Computed values

Calculations on the reaction Hf(OCH3)3* + F* + CH3OH(g) → Hf(OCH3)4* + HF(g) at a top Hf atom (originally bonded to 6 F) on (100) HfF4 (1.52 nm² cell) with r²SCAN+rVV10 (remark: not checked against measurements; a state may be metastable) yield a ligand uptake energy (negative = exothermic) of 0.59 eV.

With ωB97M(2)//PBE0-D3(BJ), we obtain for the gas-phase reaction Hf(NHMe)(OMe)3 → Hf(OMe)3 + NHMe (remark: not checked against measurements) a DH_298 (bond dissociation enthalpy) of 396.9 kJ mol⁻¹.

Calculations on bismuth replacing silicon at the intrinsic stacking fault on the (111) plane in Si [Fd-3m, cubic] (charge +1, relative to its site in the bulk) with HSE06 on r²SCAN geometries (VASP) (remark: not checked against measurements) yield an E_site at d = 0.4 Å from the fault center (hexagonal layer) of -0.055 eV and an E_site at d = 2.8 Å from the fault center (hexagonal layer) of -0.052 eV.

Calculations on the aqueous cleavage of the Al-O bond of Al(OH)2(H2O)-OSi(OH)3 (a cluster model of a silicate of Al) by acid hydrolysis with H3O⁺ (3 further explicit waters, etchant at 1 mol/L, hydrolysis) with ωB97M-V/SMD//B3LYP-D4 (remark: this method missed its lab check; the metal has fewer neighbors than in many solids, so may react far more easily than its film; the metal may hold too few waters; ωB97M-V's barriers on metals are below measured ones; forms with a further bridge, which can be much lower, were left out) yield a gas-phase electronic contribution to the activation free energy at 25 °C of 68.9 kJ mol⁻¹, a contribution of implicit solvation to the free energy of activation at 25 °C of -6.0 kJ mol⁻¹, a zero-point energy contribution to the Gibbs free energy of activation at 25 °C of -14.5 kJ mol⁻¹, a ΔH_therm contribution to ΔG‡(25 °C) of 2.6 kJ mol⁻¹ and a −TΔS contribution to ΔG‡ at 25 °C of -10.3 kJ mol⁻¹.

Calculations on tantalum substituting for hafnium in m-HfO2 (in its lowest form at each charge) with DD-r²SCAN (remark: not checked against measurements) yield a donor level (1+/0) above Ev of 4.99 eV, a pressure dependence of the (+1/0) level above EV, d(ET − EV)/dP of 21 meV/GPa and a pressure coefficient of EC − ε(+1/0) of -14 meV/GPa.

Calculations on fluorine substituting for oxygen paired with a nitrogen vacancy in sinoite (Si2N2O) (charge -1, spin 1/2, about C1 symmetry, nucleus: Si with 1 O at 1.64 Å, 2 N at 1.74 to 1.76 Å and 1 Si at 2.52 Å, 3.6 Å from the atom with the most spin) with r²SCAN on HSE06 geometries (remark: the isotropic part lacks core polarization) yield an A_iso(²⁹Si) of -263 MHz and a ²⁹Si dipolar hyperfine coupling T (A∥ = a_iso + 2T) of -11.2 MHz.

With LAK + Boltzmann transport with a constant mean free path, we obtain for Ni2AuSn4 [R-3m, rhombohedral] (r2SCAN structure) (remark: not checked against measurements) an orbital contribution to the transverse MR ratio (3-axis avg., B·λ = 100 T·nm) of 1.3 %, an orbital contribution to the transverse MR ratio (3-axis avg., B·λ = 1000 T·nm) of 45 %, a relative resistivity change from orbital motion in a longitudinal magnetic field, averaged over three axes at Bℓ = 100 T nm of 0.80 % and a relative resistivity change from orbital motion in a longitudinal magnetic field, averaged over three axes at Bℓ = 1000 T nm of 25 %.

Calculations on A15 Mo3Ge [Pm-3n] with PBEsol (remark: not checked against measurements) yield a Sharvin conductance per unit area through the (001) plane of 0.815 ×10¹⁵ S/m², a Sharvin conductance per unit area through the (110) plane of 0.784 ×10¹⁵ S/m², a Sharvin conductance per unit area through the (111) plane of 0.784 ×10¹⁵ S/m² and a direction-averaged specific Sharvin conductance of 0.796 ×10¹⁵ S/m².